DFT results

Task: estimate the r²SCAN result for Li₂RuSi (space group P4₂/mmc).
Answer: density ρ 4.90 g/cm³, cohesive energy 3.87 eV per atom and density of states at the Fermi level 0.344 per eV per atom

Q: What does GW (G₀W₀@r²SCAN) give for NaZrO(PO4) (space group C2/c)?
A: The theoretical VBM–CBM gap is 6.93 eV.

Task: estimate the r²SCAN result for rock-salt MnN.
Answer: formation enthalpy -0.59 eV per atom

Q: What does r²SCAN give for YNiP (space group P6̄m2)?
A: The integrated solar absorptance A_sol of an optically flat surface is 52 %, the quasi-static Q_LSPR (−ε1/ε2) at 633 nm is 0.27 and the optical reflectivity at a wavelength of 633 nm is 56 %.

Task: estimate the r²SCAN+rVV10 result for Rb2Pd (space group Fm-3m).
Answer: theoretical direct band gap 1.10 eV

Q: What does r²SCAN give for LiZnAs (space group P63mc)?
A: The formation enthalpy is -0.59 eV per atom.

Task: estimate the r²SCAN+rVV10 result for Na7TlSe2 (space group I4/mmm).
Answer: net spin moment 0.00 μ_B/atom

Task: estimate the r²SCAN result for Na₂S₄O₆·2H₂O (space group C2).
Answer: density ρ 2.12 g/cm³, energy relative to the most stable decomposition products 40 meV/atom and cohesive energy 3.85 eV per atom

Task: estimate the r²SCAN+rVV10 result for LiY(CN2)2 (space group Pbcn).
Answer: volume per atom 12.8 Å³/atom

Q: What does r²SCAN give for CaCrO4 (space group I41/amd)?
A: The static dielectric constant ε0 is 8.0.

Q: What does r²SCAN+rVV10 give for CsAgZrSe₃ (space group Cmcm) (remark: without LO-TO splitting)?
A: The ω_max(Γ) is 218 cm-1.

Task: estimate the r²SCAN result for KNO (space group C2/m).
Answer: net spin moment 0.00 μ_B/atom

Q: What does phonons alone in PBEsol, at 300 K give for CaCo2Si2 (space group I4/mmm)?
A: The electron λ_mfp(300 K) is 13.5 nm.

Task: estimate the r²SCAN result for Ta2FeH2 (space group I4/mmm).
Answer: formation enthalpy -0.13 eV per atom

Q: What does r²SCAN with independent particles and r²SCAN's gap give for SrGe2O (space group P63mc)?
A: The IPA optical dielectric constant is 10.58 and the polarization anisotropy of the absorption onset is 1.45 eV.

Task: estimate the r²SCAN+rVV10 result for NiAs-type MgTe.
Answer: lowest Γ-point optical vibrational wavenumber 95 cm-1 and maximum zone-center phonon frequency with LO-TO splitting 311 cm-1

Q: What does r²SCAN give for ScAlB4 (space group P6/mmm)?
A: The ρph(300 K) along the best-conducting direction (r2SCAN) is 5.25 uOhm cm, the r2SCAN electrical resistivity anisotropy ratio (max/min) is 1.91, the Ziman resistivity ρe-ph at T = 77 K (r²SCAN) is 0.23 uOhm cm, the phonon-limited (1/ρ)(dρ/dT) at T = 300 K is 0.55 % per K, the Drude relaxation time at 300 K (r2SCAN) is 18.2 fs and the intraband plasma energy at the r2SCAN level is 5.91 eV.

Q: What does r²SCAN give for K₂BaPb (space group Pmmn)?
A: The volume per atom is 45.7 Å³/atom.

Task: estimate the rev-vdW-DF2 result for Hf₃Se₂Br₆ (space group P2/m).
Answer: net spin moment 0.00 μ_B/atom

Q: What does HSE give for CuTeSeCl (space group P2₁/c)?
A: The theoretical VBM–CBM gap is 1.77 eV.

Task: estimate the r²SCAN+rVV10 result for CdZnP₂S₆ (space group C2).
Answer: formation enthalpy -0.53 eV per atom

Q: What does r²SCAN give for MgBeC (space group P4/nmm)?
A: The theoretical direct band gap is 2.14 eV.

Task: estimate the r²SCAN result for V₂WOs₂Si (space group Cmmm).
Answer: density ρ 14.19 g/cm³, energy relative to the most stable decomposition products 76 meV/atom, cohesive energy 6.68 eV per atom and density of states at the Fermi level 0.39 per eV per atom

Q: What does PBEsol with the coupling to phonons give for Nb2MoAl (space group P42/mmc)?
A: The Sommerfeld constant γ is 29.06 mJ/(mol K²).